With r²SCAN+U, we obtain for Na2LiNi3O6 [P-1] a rigidity modulus of 80 GPa and a modulus of elasticity of 198 GPa. With DFT-HSE06, we obtain for GaNdO7Si2 [P21/c] (remark: 4f levels left out) a calculated minimum direct band gap of 6.40 eV. Calculations on β-NaFeO2-type lithium gallium diselenide with DFT-r2SCAN yield a bulk modulus of 39 GPa. Calculations on B33 TiNi [Cmcm] with DFT-r2SCAN yield a rigidity modulus of 45 GPa and a modulus of elasticity of 123 GPa. Measurements on TiNi (phase not stated) find a shear modulus of 27 GPa (parent (austenite) phase). Measurements on TiNi (phase not stated) find a Young's modulus of 82 GPa (shape memory alloy, 49-51 at.% Ni). With DFT-r2SCAN, we obtain for Cu2NiO3(001) [Pmmn] (remark: on (001), O next to Ni, H to O) a DFT-r2SCAN energy of side-by-side H2O dissociation products of -0.41 eV. With r²SCAN+rVV10, we obtain for Ba3In2O6 [I4/mmm] an enthalpy of formation of -2.48 eV/atom. With DFT-r2SCAN, we obtain for AgCaZn(001) [C2/m] a vacuum work function of 2.89 eV. Calculations on As4CdGe2Mg [I-4] with an optimally tuned hybrid (PBE-based, with a spin-orbit correction) yield a calculated band gap indirectness (E_dir − Eg) from the optimally tuned hybrid of 0.00 eV. With DFT-r2SCAN, we obtain for Co3Fe2Si(10-12) [P-3m1] a vacuum work function of 4.86 eV. Calculations on the (310) surface of Lu2Ag2Sn [P4/mbm] with DFT-r2SCAN yield a surface formation energy of 1.06 J/m². With RPBE, we obtain for HfMg5Pt6 [Cmmm] (remark: −1.28 eV on another face) an E_ads of CO (RPBE) of -0.856 eV. With DFT-r2SCAN, we obtain for Fe4Ga11Mn9 [Cmmm] (remark: the magnetic order is undecided) a net magnetic moment μ of 0.15 μ_B/atom. Calculations on CSiV3(130) [Cmcm] with DFT-r2SCAN yield a surface formation energy of 2.00 J/m². Calculations on S2Sc2Se [Fddd] with G0W0@r²SCAN yield a calculated difference between the direct and fundamental G0W0 band gaps without excitonic effects of 0.00 eV. With DFT-r2SCAN, we obtain for Ir7Mn [Fm-3m] a crystal density of 20.61 g/cc and a cohesive energy (E_coh) of 6.76 eV/atom. With r²SCAN+U, we obtain for YCo8O4(PO4)3F4 [P1] a volume per atom of 11.4 Å³ per atom. Calculations on Ga15BN16 [Im-3m] with r²SCANh yield a calculated band gap including spin-orbit coupling of 1.32 eV, a crystal density of 7.34 g/cc and an energy above the convex hull of competing phases of 629 meV per atom. Calculations on S4SeSr5 [I4/mmm] with DFT-r2SCAN yield an enthalpy of formation of -2.44 eV/atom. Calculations on pyrochlore Mn2O7Tl2 with DFT-HSE06 yield a calculated Eg of 1.25 eV. When it is measured, the optical gap is 1.6 eV (pyrochlore, 295 K, onset of optical conductivity, with absorption tail below, reflectance). Calculations on BMn2O4 [P21/c] with DFT-HSE06 yield a maximum local magnetic moment of 4.19 μ_B, a saturation magnetization of 0.00 T and an E(lowest non-FM order) − E(FM) of -26 meV per magnetic atom. With HSE06 with spin-orbit coupling where it matters, at 300 K, we obtain for AgCu3Ga4Se8 [P1] a HSE06 hole DOS mass of 0.56 mₑ. With r²SCAN+rVV10, we obtain for orthorhombic distrontium silicide(102) a surface formation energy of 0.79 J/m². With DFT-r2SCAN, we obtain for GaSe2 [P-1] an electronic contribution to the dielectric constant from r2SCAN of 6.82. Calculations on Ga3Re [P42/mnm] with r²SCAN+rVV10 yield a calculated Eg of 0.00 eV. Calculations on Ga3Nb2Zr3 [P63/mcm] with DFT-r2SCAN yield a crystal density of 7.35 g/cc, a cohesive energy (E_coh) of 5.38 eV/atom and a D(EF) of 0.454 per eV per atom. With DFT-r2SCAN, we obtain for H4LiNa2Rh [I4/mmm] a bulk modulus of 40 GPa. With DFT-r2SCAN, we obtain for Cu2OsSc8 [C2/m] a crystal density of 5.04 g/cc, an energy above the convex hull of competing phases of -14 meV per atom, a cohesive energy (E_coh) of 4.62 eV/atom and a D(EF) of 0.35 per eV per atom. With DFT-r2SCAN, we obtain for La12MgNi6 [Im-3] a calculated Eg of 0.00 eV. With DFT-r2SCAN, we obtain for Ag2FeSe4Sn(100) [I-4] a surface formation energy of 0.51 J/m². Calculations on N on O's site in MgO [Fm-3m] with the study of a defect (r²SCAN, against HSE06's band edges) yield a formation energy of the defect with the Fermi level at mid-gap, under growth conditions that favour it of 1.19 eV. Calculations on AsHf2P [P63/mmc] with DFT-r2SCAN yield a crystal density of 10.13 g/cc, an energy above the convex hull of competing phases of 119 meV per atom, a cohesive energy (E_coh) of 5.98 eV/atom and a D(EF) of 0.41 per eV per atom. Calculations on delafossite CuO2Sm with the study of doping limits (r²SCAN, against HSE06's band edges) yield a Fermi-level limit for hole doping, measured upward from the top of the valence band of 0.24 eV.